K4Au2PSb (space group Amm2) was studied in HSE06 hybrid DFT, where its calculated band gap equals 1.52 eV.